Formula	System	Method	Remark	Bond distance R(Cl–Mo) [Å]	Vertical position with respect to the top non-H surface atom prior to adsorption [Å]
bare Ir(111) slab	Cl atom (in Cl3Mo; bonded to Mo) of the adsorbed product of the step MoCl4* → MoCl3* + Cl* (earlier: MoCl5 dissociates at its bond to Cl), coverage 0.98 per nm²	r2SCAN+rVV10	the product may have lower forms	2.34	4.4
bare w-ZnO(10-10)	Cl atom (bonded to Mo) of intact adsorbed MoO2Cl2, coverage 0.75 per nm²	r2SCAN+rVV10	partly dissociated, with a bond stretched by over 18%; at best metastable, as a reacted form is lower	2.27	3.3